Computed values

transition-state theory on ωB97M-V//r2SCAN+rVV10 run on methylated amorphous SiO2 (a model of SiOCH), with 2.8 Si-CH3 and 1.4 OH per nm², reaction OH* + MeSO3H → O3SMe* + H2O (MeSO3H = methanesulfonic acid), 1.45 nm² cell, gas at 10 Pa (remark: not checked against measurements; one patch of a glass that a learned potential made; the slab may have a lower form) finished: k_B T² d ln k_des/dT for the gaseous product at 250 °C = 0.26 eV, log10 of the desorption rate constant of the gaseous product in s⁻¹ at 250 °C = 11.7